Computed values

| Crystal | Space group | Case | Theory | Remark | Result |
|---|---|---|---|---|---|
| gaseous CaS | - | name: calcium monosulfide | ωB97M-V without VV10//ωB97X-D3(BJ) | not checked against measurements | mean static electronic polarizability 12.3 Å³ |
| amorphous SiO₂ surface bearing 4.1 OH groups per nm² | - | reaction O-H* + Mo(cht)(CO)3 → O-Mo(CO)3(cht·H)* (Mo(cht)(CO)3 = tricarbonyl(cycloheptatriene)molybdenum) at a full inhibitor layer of trimethoxy(propyl)silane (bound by Si(nPr)(OMe)3 + H* → SiC5H13O2* + CH4O; 2.8 per nm²), 10 Pa gas pressure, 1.45 nm² cell | transition-state theory on optB88-vdW//r2SCAN+rVV10 | not checked against measurements; from a constrained structure, not a true saddle; one patch of a glass that a learned potential made; the slab has a lower form; with estimated vibrations | log10 of the rate constant of the reaction from the adsorbed state in s⁻¹ (250 °C) -13.7 |
| Ti on Ta's site in amorphous TaN | - | mean over sites | PBEsol on r2SCAN geometries | not checked against measurements; a learned potential made the glass | substitution energy (against bulk Ti and bulk Ta) -1.08 eV |
| amorphous Ta₂O₅ surface bearing 4.7 OH groups per nm² | - | reaction [C2H3O2]* + HfCl4 → Cl* + [C2H3O2]HfCl3* at a full inhibitor layer of acetic acid (bound by AcOH + OH* → C2H3O2* + H2O; 3.9 per nm²), less one molecule per cell,, A = 1.27 nm² per cell | optB88-vdW//r2SCAN+rVV10 | not checked against measurements; in the adsorbed product the ligand only bridges to the surface; one patch of a glass that a learned potential made; the slab has a lower form | reaction energy (from the separated reactants to the adsorbed products) -1.94 eV |
| perovskite-type CaHfO₃ | - | (001)-oriented film under -2% biaxial strain, space group P21/m, pseudocubic setting with a ≤ b | r2SCAN+rVV10 | not checked against measurements | lattice constant a 3.897 Å; lattice constant b 3.897 Å; lattice constant c 4.032 Å; volume per formula unit 61.20 Å³; mean bond angle at the anions that join octahedra 145.1 degrees; largest deviation of a cell angle from 90° 1.9 degrees |
| Ni at the (10-11)[1-210] symmetric tilt grain boundary in hcp Ru | - | substituting for Ru 1.9 Å from the boundary plane, one solute atom per 0.66 nm² | r²SCAN | this method missed its lab check | segregation energy from a substitutional site in bulk Ru (negative if bound) -0.12 eV |
| BF₃/fluorinated m-HfO₂(-111) (18.3 F nm⁻²) | - | adsorbed without dissociation, 0.76/nm² | r2SCAN+rVV10 | the surface is metastable, as it has a lower form; a bond of the surface opens | net Bader charge on the adsorbate 0.02 e; vacuum level shift on adsorption 0.47 eV |
| AlF₃ adsorbed on the Al-terminated RuAl(100) surface | - | - | RPBE//rev-vdW-DF2 | the same calculation in rev-vdW-DF2 missed its lab check | adsorption energy (negative if bound) -2.13 eV; formation energy (against Al(s), HF(g) and H2(g)) -5.65 eV |
| clean (111) facet of Cu | - | reaction AlH3(NMe3) → AlH3* + NMe3* (AlH3(NMe3) = trihydrido(trimethylamine)aluminium), A = 0.88 nm² per cell | rev-vdW-DF2//r2SCAN+rVV10 | not checked against measurements | reaction energy (from the separated reactants to the adsorbed products, with the surface annealed) -1.19 eV |
| ScAl7N8 | Cm | B on N's site, an ordered alloy, on the 2a site with 4 Al neighbours at a mean 1.94 Å | r²SCAN | - | Bader charge of the B atom (defect charge +4) 0.77 e; Bader charge of the B atom (defect charge +3) -0.08 e; Bader charge of the B atom (defect charge +1) -1.79 e; Bader charge of the B atom (defect charge 0) -2.35 e; Bader charge of the B atom (defect charge -1) -2.89 e; Bader charge of the B atom (defect charge -2) -3.41 e |
| Hf2PdH2 | I4/mmm | r2SCAN structure | r2SCAN + SOC + Boltzmann transport with a constant mean free path | the same calculation in r2SCAN missed its lab check; a component's sign depends on the scattering that is assumed | ordinary weak-field Hall coefficient at 295 K (negative if electron-like) (field along a) -1.42 ×10⁻¹⁰ m³/C; ordinary weak-field Hall coefficient at 295 K (negative if electron-like) (field along c) -0.408 ×10⁻¹⁰ m³/C; ordinary weak-field Hall coefficient at 295 K (negative if electron-like) (averaged over directions) -1.08 ×10⁻¹⁰ m³/C |
| amorphous InGaZnO4 (cooled at 270 K/ps) | - | Zn atom (neighbours O at 1.87, 1.90 and 1.93 Å; nearest metal In at 2.99 Å; 1.94 Å from the defect) at an O vacancy (charge +2; the missing O was bonded to 1 In and 3 Zn; nearest metals Zn at 1.9 Å, Zn at 2.1 Å, In at 2.6 Å, Zn at 2.9 Å and Ga at 3.3 Å) | LAK on r2SCAN geometries | such values missed their lab check; a learned potential made the glass; includes a lasting rearrangement of the glass | quadrupole coupling C_Q of ⁶⁷Zn 50.1 MHz; field-gradient asymmetry η 0.24 |
| CH₃CH₂I* on Ir(111) | - | - | rev-vdW-DF2 | - | shortest bond from adsorbate I to surface Ir 2.70 Å; C-H bond length within the adsorbate 1.10 Å; C-C bond length within the adsorbate 1.50 Å; C-I bond length within the adsorbate 2.27 Å |
| Al₀.₂₅Ga₀.₇₅N with Si₃N₄ films on its polar faces | - | Si atom (bonded to 4 N at 1.72 to 1.83 Å; 1.8 Å into the amorphous Si3N4 from the interface at the metal face (0001) of Al0.25Ga0.75N) in a stack | PBEsol ΔSCF on HSE06 geometries | atoms' shifts narrowly missed their lab check; one small model of the interface; the frozen core made Si's shifts 12% too large in test molecules | core-level Si 2p binding-energy shift (relative to the mean line inside the amorphous Si3N4) -0.26 eV; initial-state part of the Si 2p shift (relative to the mean line inside the amorphous Si3N4) -0.26 eV; final-state (screening) part of the Si 2p shift (relative to the mean line inside the amorphous Si3N4) 0.00 eV |
| gaseous AlH(OSiH3) | - | name: hydrido(siloxo)aluminium | B2GP-PLYP-D3(BJ)//ωB97X-D3(BJ) | not checked against measurements | vertical ionization energy 7.90 eV; adiabatic ionization energy 6.94 eV; vertical electron affinity 0.81 eV; adiabatic electron affinity 1.20 eV; anion vertical detachment energy 1.73 eV |
| Ta-on-Mo substitutional defect in suspended monolayer 2H-MoS₂ subjected to 4% equibiaxial tension | - | - | dielectric-dependent range-separated hybrid r2SCAN | a charge is only barely stable | highest stable charge 1 e; lowest stable charge -1 e |
| hydroxylated (0001) surface of wurtzite ZnO with 5.6 bridging OH groups per nm² | - | O atom (in C2H5O3Zn; bonded to O and C) of the adsorbed product of the step O-ZnEt* + O3 → O-Zn(CH2CH2-OOOH)* (earlier: ZnEt2 binds at O-H and loses Et as C2H6), adsorbed at a surface density of 0.92 × 10¹⁴ per cm² | r2SCAN ΔSCF on r2SCAN+rVV10 geometries | its lab check passed, but had no case like this; the slab has an unscreened polarization field; the slab's own field lowers the top's lines by roughly 0.2 eV against the substrate's; the product may have lower forms | initial-state part of the O 1s shift (relative to the substrate's own line) 2.98 eV |
| NH₃-promoted aqueous-phase hydrolysis of the Si-O linkage in the Si(OSiH₃)(OH)₂-OSiH₃ cluster representing SiO₂ | - | 3 extra explicit H2O, [etchant] = 1 M, associative pathway | PBE0-D3(BJ)/SMD//B3LYP-D4 | this method missed its lab check | Gibbs energy of the reactant complex relative to the separated reactants (25 °C) 1.9 kJ/mol; Gibbs energy of the first transition state relative to the separated reactants (Si-O forms and H transfer, 25 °C) 54.0 kJ/mol; Gibbs energy of the intermediate relative to the separated reactants (adduct, 25 °C) 34.4 kJ/mol; Gibbs energy of the second transition state relative to the separated reactants (Si-O breaks, 25 °C) 64.7 kJ/mol; Gibbs energy of the product complex relative to the separated reactants (25 °C) 9.7 kJ/mol |
| transition state of the gas-phase abstraction Sc(MeCp)3 + H → Sc(cyclo[C(CH2)CHCHCHCH])(MeCp)2 + H2 | - | doublet reaction channel | ωB97X-D3(BJ) | - | magnitude of the imaginary frequency 1164 cm-1; Sc-H distance (additional bond between the two reactants) 2.40 Å; Sc-H Mayer bond order (additional bond between the two reactants) 0.21; total Hirshfeld charge on the first reactant's atoms -0.03 e; net spin population on the first reactant's atoms 0.66 |
| Te-doped monoclinic ZrO₂ (P21/c) with 12.5% of cation sites substituted | - | fully relaxed, single Zr₂₈Te₄O₆₄ SQS | r²SCAN | not checked against measurements | shortest edge of the pseudocubic cell 5.196 Å; middle edge of the pseudocubic cell 5.226 Å; longest edge of the pseudocubic cell 5.398 Å |
| amorphous multicomponent oxide with In, Ga and Zn cations in a mole ratio of 1:1:4 | - | O atom (bonded to 1 In and 3 Zn; 2.67 Å from the defect) at an O vacancy (charge +2; the missing O was bonded to 4 Zn; nearest metals Zn at 2.0 Å, Zn at 2.1 Å, Zn at 2.2 Å, Zn at 2.8 Å and Zn at 3.3 Å) | r²SCAN | not checked against measurements; a learned potential made the glass; without the cell's charged background, about 0.2 eV higher per unit of positive charge; with the core hole its sign may differ | initial-state O 1s binding-energy shift (relative to its element's mean in the defect-free film) 0.03 eV; initial-state O 1s binding-energy shift (relative to the same atom without the defect) 0.32 eV |
| Si_Al in Al(111) (site depth 4.7 Å) | - | - | BEEF-vdW on rescaled rev-vdW-DF2 geometries | the same calculation in rev-vdW-DF2 missed its lab check on pure metals | substitution energy (Si taken from solid Si, Al returned to solid Al) 0.50 eV |
| the reaction AlH(CH3)2Cl* → AlH(CH3)Cl* + CH3* on Al-terminated Al3Ta(110) | - | - | optB88-vdW//rev-vdW-DF2 | the same calculation in rev-vdW-DF2 missed its lab check | activation barrier from the adsorbed reactant 0.75 eV |
| cleavage of the Ga–O bond by aqueous HF₂⁻ in the Ga(OH)F(H₂O)-OGa(OH)₂(H₂O) cluster model of Ga₂O₃ | - | 1 M etchant, 3 more waters treated explicitly, bond from the metal to the incoming group forms first | B3LYP-D4/C-PCM | this method missed its lab check; the metal has fewer neighbors than in many solids, so may react far more easily than its film; the metal may hold too few waters; ωB97M-V's barriers on metals are below measured ones; forms with a further bridge, which can be much lower, were left out | Gibbs energy rise at 25 °C (between the two points that set ωB97M-V's barrier) 33.4 kJ/mol |
| a shorted capacitor of wurtzite GaN (0001) between B-ended TiB2(0001) electrodes | - | 8 cation planes thick, AlB2-type TiB2 strained to fit the film, abrupt single-domain model | r2SCAN+rVV10 | not checked against measurements; the electrode is strained by up to 5.2%; carriers spilled into the film in r2SCAN+rVV10, so barriers and fields reflect a pinned band edge, not the interface | out-of-plane electric field in the film (negative if it opposes the polarization) 7.9 MV/cm |
| Ti(NH)F* + H* → Ti(NH)* + HF* on TiN(100) (N/Ti termination) | - | - | r2SCAN+rVV10//rev-vdW-DF2 | the same calculation in rev-vdW-DF2 missed its lab check; freeing the products takes more than this barrier; a reactant or product has no intact minimum | activation barrier from the separately adsorbed reactants 2.65 eV |
| vacancy-compensated Ti-doped rocksalt GaN (Ti on 12.5% and vacancies on 4.17% of all cation sites) | - | fully relaxed, single Ga₄₀Ti₆N₄₈ SQS | r2SCAN+rVV10 | - | mean Bader charge of Ga 1.75 e; mean Bader charge of Ti 2.09 e; mean Bader charge of N -1.72 e |
| gaseous AlMe(SMe)⁻ | - | anion of: (methanethiolato)(methyl)aluminium | ωB97M-V//ωB97X-D3(BJ) | - | ground-state spin multiplicity 1 |
| bromine–ruthenium neutral-atom pair in isolation | - | lowest-energy electronic state found | scalar-relativistic r2SCAN | - | energy of the next electron configuration found above the lowest (0.3 Å apart) 0.10 eV; energy of the next electron configuration found above the lowest (0.5 Å apart) 0.11 eV; energy of the next electron configuration found above the lowest (0.8 Å apart) 0.19 eV; energy of the next electron configuration found above the lowest (0.9 Å apart) 0.29 eV; energy of the next electron configuration found above the lowest (1 Å apart) 0.12 eV; energy of the next electron configuration found above the lowest (1.2 Å apart) 0.27 eV |
| hexagonal Zr₂Ni₁₂P₇ | P-6 | r2SCAN-optimized geometry | HSE | - | product ρλ of resistivity and mean free path (constant mean free path, along a) 56.8 ×10⁻¹⁶ Ω m²; product ρλ of resistivity and mean free path (constant mean free path, along c) 22.1 ×10⁻¹⁶ Ω m²; product ρλ of resistivity and mean free path (constant mean free path, from the conductivity's mean over directions) 37.3 ×10⁻¹⁶ Ω m² |
| diamond-cubic Ge | Fd-3m | interstitial H, in the lowest-energy configuration along its migration path | HSE | the same calculation in r2SCAN missed its lab check | relaxation volume (charge +1, Fermi level at the valence band top) 12.5 Å³; relaxation volume (charge +1, Fermi level at the conduction band bottom) 20.7 Å³ |
| H-terminated Si(110) (one H per top Si atom) with 6.4 H per nm² additionally adsorbed | - | reaction H(g) → H(surface), surface area of 1.25 nm² per cell | rev-vdW-DF2//r2SCAN+rVV10 | r2SCAN+rVV10 missed its lab check on metals; a rebuilt layer, which a real surface needn't reach | mean reaction energy (from zero up to this coverage) -2.36 eV |